{"compound": "RhPt5Al4", "space_group": "P4/mmm", "method": "MACE-MPA-0 (machine-learned potential)", "lowest zone-centre optic mode frequency (negative when imaginary) [cm⁻¹]": 36.26}
{"compound": "Na2BaSrB2O6", "space_group": "Cm", "method": "SevenNet-l3i5 (machine-learned potential)", "V/N [Å³ per atom]": 13.4}
{"compound": "SrCaMgPAs", "space_group": "Cmc2_1", "system": "+1.2% biaxial strain in the (100) plane", "method": "DD-PBE0", "calculated smallest direct gap [eV]": 2.085}
{"compound": "CaMoF6", "space_group": "Fm-3m", "method": "SCAN", "net magnetic moment μ [μB per atom]": 0.25}